{"compound": "monoclinic Ge5Se4S", "space_group": "#12", "system": "p-type conduction", "method": "HSE06 + SOC", "highest power factor over relaxation time (with a coefficient of at least 100 microvolt per K, 300 K) [×10¹⁰ W/(m K² s)]": 3.5, "highest power factor over relaxation time (with a coefficient of at least 100 microvolt per K, 600 K) [×10¹⁰ W/(m K² s)]": 13}
{"compound": "RbFe2F6", "space_group": "Pnma", "system": "at 300 K", "method": "r2SCAN+U", "median free path (heat carriers) [nm]": 7.1, "median speed (heat carriers) [km/s]": 1.9, "median lifetime (heat carriers) [ps]": 4.7}
{"compound": "monoclinic BaTeSe2", "space_group": "#6", "method": "r2SCAN+rVV10", "volume [Å³/atom]": 31}
{"compound": "monoclinic Zn3Ag2F8", "space_group": "#12", "method": "DFT-r2SCAN", "mean phonon frequency (Ag) [cm-1]": 78, "mean phonon frequency (Zn) [cm-1]": 185, "mean phonon frequency (F) [cm-1]": 268}
{"compound": "tetragonal CrNb4Si3", "space_group": "#140", "method": "DFT-r2SCAN", "rms displacement along one axis at 298 K (Nb) [Å]": 0.056, "rms displacement along one axis at 298 K (Cr) [Å]": 0.064, "rms displacement along one axis at 298 K (Si) [Å]": 0.064}
{"compound": "rhombohedral TaY6O12", "space_group": "#148", "method": "r2SCAN and PBEsol", "strongest infrared line [cm-1]": 317, "strongest infrared line's intensity [km/mol]": 5950, "total infrared intensity [km/mol]": 17783, "highest polar longitudinal frequency [cm-1]": 584}
{"compound": "CrB-type ZrSi", "method": "DFT-r2SCAN", "rms displacement at 298 K (Zr, a) [Å]": 0.059, "rms displacement at 298 K (Zr, b) [Å]": 0.056, "rms displacement at 298 K (Zr, c) [Å]": 0.058, "rms displacement at 298 K (Si, a) [Å]": 0.067, "rms displacement at 298 K (Si, b) [Å]": 0.065, "rms displacement at 298 K (Si, c) [Å]": 0.062}
{"compound": "monoclinic TaLaCa2O6", "space_group": "#7", "system": "at 300 K", "method": "DFT-r2SCAN", "frequency below which heat is carried in 100 nm grains (50%) [cm-1]": 49, "frequency below which heat is carried in 100 nm grains (90%) [cm-1]": 284}
{"compound": "β-RuP4", "space_group": "P-1", "system": "at 600 K", "method": "DFT-r2SCAN", "lattice thermal conductivity (a) [W/(m K)]": 13, "lattice thermal conductivity (b) [W/(m K)]": 13, "lattice thermal conductivity (c) [W/(m K)]": 12}
{"compound": "tetragonal CuNb4Si", "space_group": "#124", "method": "DFT-r2SCAN", "plasma energy (a) [eV]": 2.7, "plasma energy (c) [eV]": 4.0}
{"compound": "monoclinic BiLaO4", "space_group": "#14", "method": "DFT-r2SCAN", "rms displacement along one axis at 0 K (La) [Å]": 0.033, "rms displacement along one axis at 0 K (Bi) [Å]": 0.027, "rms displacement along one axis at 0 K (O) [Å]": 0.060}
{"compound": "alpha-VO5S", "space_group": "#85", "method": "r2SCAN+U+rVV10 and HSE06", "static permittivity": 7}
{"compound": "orthorhombic Lu2CaO4", "space_group": "#63", "system": "at 300 K", "method": "DFT-r2SCAN", "lattice thermal conductivity within one 100 nm grain (a) [W/(m K)]": 8.2, "lattice thermal conductivity within one 100 nm grain (b) [W/(m K)]": 3.5, "lattice thermal conductivity within one 100 nm grain (c) [W/(m K)]": 3.6}
{"compound": "MoTeS", "space_group": "R3m", "method": "r2SCAN+rVV10", "highest phonon frequency [cm-1]": 417, "mean phonon frequency [cm-1]": 219, "Debye temperature of the mean phonon frequency [K]": 420, "widest phonon gap [cm-1]": 71, "zero point energy [meV/atom]": 40.7, "isochoric specific heat at 298 K [J/(g K)]": 0.263}
{"compound": "K2PtCl4", "space_group": "P4/mmm", "system": "electrons", "method": "r2SCAN + SOC", "Seebeck coefficient at 600 K (doping 1e+18 per cm³) [μV/K]": -636, "Seebeck coefficient at 600 K (doping 1e+19 per cm³) [μV/K]": -438, "Seebeck coefficient at 600 K (doping 1e+20 per cm³) [μV/K]": -246, "Seebeck coefficient at 600 K (doping 1e+21 per cm³) [μV/K]": -85}
{"compound": "YAgZnF6", "space_group": "P-31c", "system": "electrons", "method": "r2SCAN + SOC", "Seebeck coefficient at 900 K (doping 1e+18 per cm³) [μV/K]": -561, "Seebeck coefficient at 900 K (doping 1e+19 per cm³) [μV/K]": -364, "Seebeck coefficient at 900 K (doping 1e+20 per cm³) [μV/K]": -180}